DFT results

Calculations on Mn substituting for Ge in alpha-GeSe (space group Pnma) (1 in 16) with SOGGA11 yield a net μ_spin per cell of 5 μ_B and a largest local spin magnetic moment μ_spin of 4.264 μ_B. With DFT-r2SCAN, we obtain for the Mn_Hg defect in wurtzite-stannite Cu2HgSiS4 (1/4 substitution) a net μ_spin per cell of 5 μ_B and a largest local spin magnetic moment μ_spin of 4.345 μ_B.